First-principles data

Q: What does HSE12s give for pyrite-type SnN2 (001) (10.2-Å-thick slab) (remark: doubtful: it includes the strain energy of another functional's geometry)?
A: The surface energy per unit area is 1.72 J/m2.

Q: What does HSE06 give for GdHg [#221]?
A: The calculated energy band gap is 0.00 eV.

Task: estimate the PBEsol result for a Ti atom occupying a Zr lattice site (Ti_{Zr}) in Zr2Ta2WC5 [#12] (substituted fraction x = 1/6).
Answer: D(E) averaged from about 0.4 eV below to about 0.4 eV above E_F 0.293 states/eV per atom

Task: estimate the optB88-vdW result for an Ir atom occupying an Os lattice site (Ir_{Os}) in Li4OsH6 [#167] (substituted fraction x = 1/4) (remark: doubtful: it includes the strain energy of another functional's geometry).
Answer: ΔE_sub 0.41 eV

Task: estimate the LDA result for a slab cut parallel to the (110) plane of PtZnIn (thickness ≈ 11 Å) (remark: doubtful).
Answer: D(E) averaged from about 0.2 eV below to about 0.2 eV above E_F 0.441 states/eV per atom

Task: estimate the mTASK result for In2AlNP2 [#44].
Answer: directionally averaged hole effective mass (harmonic mean) 0.251 m_0

Q: What does optB88-vdW give for Li2AgI3 [#36]?
A: The volume per atom is 34.3 Å^3/atom.

Task: estimate the HSE06 result for a Te atom occupying a Zn lattice site (Te_{Zn}) in LN-type ZnSnO3 (substituted fraction x = 1/8).
Answer: calculated maximum gap around the Fermi energy 1.780 eV and calculated energy gap between occupied and unoccupied states 0.000 eV
Experiment gives undoped ZnSnO3 (R3c) a band gap of 3.4 eV.

Q: What does r²SCAN+D3(BJ) give for a neutral missing Ga atom (v_{Ga}) (site 6 of 8) in a sheet of Ga4Te2SeS (32-atom simulation cell) (remark: doubtful)?
A: The WF is 5.30 eV.

Task: estimate the HSE06 result for Fe3O4 [#141] (remark: doubtful: the run may have ended in a false, metastable or unconverged electronic or spin state).
Answer: D(E) averaged from about 0.4 eV below to about 0.4 eV above E_F 0.234 states/eV per atom and spin polarization near the Fermi level -100 %

Task: estimate the r2SCAN result for a Hg atom occupying a Tl lattice site (Hg_{Tl}) in TlGaF6 [#148] (substituted fraction x = 1/4).
Answer: calculated maximum gap around the Fermi energy 2.711 eV and calculated energy gap between occupied and unoccupied states 0.000 eV

Task: estimate the HSE06 result for an Ag atom occupying an In lattice site (Ag_{In}) (5-fold site) in Ba2Mg4In3Ga [#21] (substituted fraction x = 1/9).
Answer: D(E) averaged from about 0.4 eV below to about 0.4 eV above E_F 0.506 states/eV per atom

Q: What does r2SCAN give for Sc2ZrO (10-10) [#194] (10.9-Å-thick slab)?
A: The WF is 2.93 eV.

Task: estimate the HSE06 result for PdNi2Al3 (110) [#123] (4.1-Å-thick slab).
Answer: calculated energy band gap 0.00 eV

Task: estimate the HSEsol result for the (001) surface of Hf2CrN3 [Immm] (4.6 Å film) (remark: doubtful).
Answer: D(E) averaged from about 0.2 eV below to about 0.2 eV above E_F 0.260 states/eV per atom and spin polarization near the Fermi level 54.47 %

Q: What does HSEsol give for Mn3Co4Ga (100) [#139] (4.0-Å-thick slab)?
A: The D(E) averaged from about 0.2 eV below to about 0.2 eV above E_F is 0.252 states/eV per atom, the spin polarization near the Fermi level is 27.11 % and the highest spin magnetic moment among all atomic sites is 4.242 μ_B.